Computed values

Pt2GeCO2 (Pc)
functional: PBEsol
remark: without LO-TO splitting
highest-frequency Γ mode without LO–TO splitting: 1121 1/cm

PdPtSTe (R3m, No. 160), 2D slab, 3 layers
functional: rev-vdW-DF2
electronic DOS in a window of about ±0.2 eV centered on the Fermi energy: 0.575 states/eV per atom

IrPtGe2 (Pmn21), (100) surface, 7.4 Å film
functional: r2SCAN
vacuum work function: 4.81 eV

WZrSb2Cl2 (P-6m2), Se substituting for Cl, 12.5% Se
functional: rev-vdW-DF2
remark: doubtful: the cells may differ in a second way, such as a distortion that only some of them made, so their differences needn't come from the stated change
lattice constant a: 3.350 Å
unit cell dimension c: 14.46 Å
average distance from the dopant site to its 3 nearest neighbors: 2.638 Å
change in cell volume per atom: 2.387 %

WMoO6 (Pm), sheet, 1 layer
functional: HSE06@PBE
remark: doubtful
EA: 6.56 eV

InScZnO4 (R3m), Ge substituting for In, 1 in 4
functional: r2SCAN+D3(BJ)-ATM
remark: doubtful
substitutional energy: 2.39 eV

SnGeO4 (I41md, No. 109), (110)-oriented surface, 7.0 Å film
functional: HSE06@PBE
computed energy gap: 3.12 eV

ellisite (Tl3AsS3) (R3m)
functional: PBEsol
highest zone-center phonon frequency of the computed cell: 342.1 1/cm